r2SCAN+rVV10 gives Zn2NCl [Pna21, orthorhombic] a ρ_calc of 4.57 g/cc, a signed distance to the hull of all other phases (positive above) of -100 meV/atom and a crystal binding energy relative to isolated atoms of 3.05 eV atom⁻¹. r²SCAN gives Y3InO6 [P1, triclinic] a ρ_calc of 5.47 g/cc, a signed distance to the hull of all other phases (positive above) of 26 meV/atom and a crystal binding energy relative to isolated atoms of 6.52 eV atom⁻¹. r2SCAN+rVV10 gives KTb2CuS4 [Cmcm, orthorhombic] a ρ_calc of 5.05 g/cc and a signed distance to the hull of all other phases (positive above) of -23 meV/atom. r²SCAN gives Na32O15 [Im-3m, cubic] (spin-unpolarized) a ρ_calc of 2.38 g/cc and a crystal binding energy relative to isolated atoms of 2.91 eV atom⁻¹. r²SCAN gives MgRh2Ir [Imm2, orthorhombic] a ρ_calc of 12.34 g/cc, a signed distance to the hull of all other phases (positive above) of 7 meV/atom, a crystal binding energy relative to isolated atoms of 5.20 eV atom⁻¹ and a total density of states (TDOS) at E_F of 0.56 per eV per atom. r²SCAN gives ordered Ba0.2Sr0.8O [C2/m, monoclinic] a ρ_calc of 5.24 g/cc, a signed distance to the hull of all other phases (positive above) of 17 meV/atom and a crystal binding energy relative to isolated atoms of 5.25 eV atom⁻¹. r²SCAN predicts that LaScPt2Ge2 [P-3m1] has a ρ_calc of 10.00 g/cc, a signed distance to the hull of all other phases (positive above) of -19 meV/atom, a crystal binding energy relative to isolated atoms of 5.71 eV atom⁻¹ and a total density of states (TDOS) at E_F of 0.32 per eV per atom. r2SCAN+rVV10 gives LaPdBi2 [P4/nmm] a ρ_calc of 10.17 g/cc, a signed distance to the hull of all other phases (positive above) of 4 meV/atom, a crystal binding energy relative to isolated atoms of 4.26 eV atom⁻¹ and a total density of states (TDOS) at E_F of 0.67 per eV per atom. r²SCAN predicts that YTa(PO4)2(SO4) [Cc] has a ρ_calc of 3.52 g/cc, a signed distance to the hull of all other phases (positive above) of 36 meV/atom and a crystal binding energy relative to isolated atoms of 5.88 eV atom⁻¹. rev-vdW-DF2 gives GaSeS [P21/c] a ρ_calc of 4.20 g/cc. r²SCAN predicts that Cs3Ta(O2)4 (cesium tetraperoxotantalate(V)) [I-42m, tetragonal] has a ρ_calc of 5.13 g/cc, a signed distance to the hull of all other phases (positive above) of 102 meV/atom and a crystal binding energy relative to isolated atoms of 4.30 eV atom⁻¹. r²SCAN predicts that La2Fe2Si2C [C2/m, monoclinic] has a ρ_calc of 5.92 g/cc, a signed distance to the hull of all other phases (positive above) of -18 meV/atom, a crystal binding energy relative to isolated atoms of 5.39 eV atom⁻¹ and a total density of states (TDOS) at E_F of 0.23 per eV per atom. r2SCAN+rVV10 gives TlSe-type In0.5Ga0.5Se [I4/mcm, tetragonal] a ρ_calc of 5.62 g/cc, a signed distance to the hull of all other phases (positive above) of 86 meV/atom, a crystal binding energy relative to isolated atoms of 3.35 eV atom⁻¹ and a total density of states (TDOS) at E_F of 0.03 per eV per atom. r²SCAN gives La3Pd4P4 [Immm] a ρ_calc of 7.45 g/cc, a signed distance to the hull of all other phases (positive above) of 40 meV/atom, a crystal binding energy relative to isolated atoms of 5.06 eV atom⁻¹ and a total density of states (TDOS) at E_F of 0.34 per eV per atom. r2SCAN+rVV10 predicts that Cs2CO3 [P21/c] has a ρ_calc of 4.45 g/cc, a signed distance to the hull of all other phases (positive above) of -289 meV/atom and a crystal binding energy relative to isolated atoms of 4.91 eV atom⁻¹. When it is measured, the density is 4.24 g/cm³. r²SCAN gives Ti3O3N2 [Cmcm, orthorhombic] a ρ_calc of 3.99 g/cc, a signed distance to the hull of all other phases (positive above) of 14 meV/atom and a crystal binding energy relative to isolated atoms of 6.62 eV atom⁻¹. r2SCAN+rVV10 predicts that PtGaSn [P4/nmm] has a ρ_calc of 10.74 g/cc, a signed distance to the hull of all other phases (positive above) of 21 meV/atom, a crystal binding energy relative to isolated atoms of 4.69 eV atom⁻¹ and a total density of states (TDOS) at E_F of 0.29 per eV per atom. r2SCAN+D4 predicts that As8Te3 [R-3m] has a ρ_calc of 6.03 g/cc, a signed distance to the hull of all other phases (positive above) of 48 meV/atom and a total density of states (TDOS) at E_F of 0.08 per eV per atom. r2SCAN+rVV10 predicts that Cs2NaRhF6 [Fm-3m, cubic] has a ρ_calc of 5.19 g/cc, a signed distance to the hull of all other phases (positive above) of -56 meV/atom and a crystal binding energy relative to isolated atoms of 4.08 eV atom⁻¹. r²SCAN predicts that Fe3InGe2 [P6/mmm, hexagonal] has a ρ_calc of 7.61 g/cc, a signed distance to the hull of all other phases (positive above) of 58 meV/atom, a crystal binding energy relative to isolated atoms of 4.02 eV atom⁻¹ and a total density of states (TDOS) at E_F of 0.35 per eV per atom. revTPSS gives Pd7In [I4/mmm, tetragonal] a ρ_calc of 11.86 g/cc and a total density of states (TDOS) at E_F of 1.25 per eV per atom. r2SCAN+rVV10 gives BaAs2P [C2/m, monoclinic] a ρ_calc of 5.01 g/cc, a signed distance to the hull of all other phases (positive above) of 23 meV/atom, a crystal binding energy relative to isolated atoms of 3.76 eV atom⁻¹ and a total density of states (TDOS) at E_F of 0.03 per eV per atom. r2SCAN+rVV10 gives BaPd2Zn3 [P6/mmm, hexagonal] a ρ_calc of 7.87 g/cc, a signed distance to the hull of all other phases (positive above) of 44 meV/atom, a crystal binding energy relative to isolated atoms of 3.17 eV atom⁻¹ and a total density of states (TDOS) at E_F of 0.50 per eV per atom. r2SCAN+U gives DyVO3 [Pnma] a ρ_calc of 7.77 g/cc. r2SCAN+U predicts that Zn3Mn9O16 [P-4m2, tetragonal] has a ρ_calc of 5.13 g/cc and a signed distance to the hull of all other phases (positive above) of 0 meV/atom. r²SCAN gives ordered PbTe0.5Se0.5 [R-3m, rhombohedral] a ρ_calc of 8.04 g/cc, a signed distance to the hull of all other phases (positive above) of 8 meV/atom and a crystal binding energy relative to isolated atoms of 3.19 eV atom⁻¹. r2SCAN+rVV10 gives TaNi2Se3 [P21/m, monoclinic] a ρ_calc of 7.72 g/cc, a signed distance to the hull of all other phases (positive above) of 14 meV/atom, a crystal binding energy relative to isolated atoms of 4.98 eV atom⁻¹ and a total density of states (TDOS) at E_F of 0.47 per eV per atom. r²SCAN gives Ba2YGaTe5 [Cmc21, orthorhombic] a ρ_calc of 5.44 g/cc, a signed distance to the hull of all other phases (positive above) of 7 meV/atom and a crystal binding energy relative to isolated atoms of 4.04 eV atom⁻¹. r²SCAN predicts that B2 ScZn has a ρ_calc of 4.96 g/cc, a signed distance to the hull of all other phases (positive above) of -56 meV/atom, a crystal binding energy relative to isolated atoms of 3.15 eV atom⁻¹ and a total density of states (TDOS) at E_F of 0.75 per eV per atom. r²SCAN predicts that KInTe2 [I4/mcm] has a ρ_calc of 4.83 g/cc, a signed distance to the hull of all other phases (positive above) of -74 meV/atom and a crystal binding energy relative to isolated atoms of 2.84 eV atom⁻¹. r²SCAN gives D022 niobium trialuminide a ρ_calc of 4.58 g/cc, a signed distance to the hull of all other phases (positive above) of -79 meV/atom, a crystal binding energy relative to isolated atoms of 4.78 eV atom⁻¹ and a total density of states (TDOS) at E_F of 0.13 per eV per atom. Experimentally, NbAl3 (DO22, I4/mmm) has a density of 4.5 g/cm³ (approximate). r²SCAN predicts that monoclinic InGaO3 [C2/m] has a ρ_calc of 6.26 g/cc, a signed distance to the hull of all other phases (positive above) of -1 meV/atom and a crystal binding energy relative to isolated atoms of 4.72 eV atom⁻¹.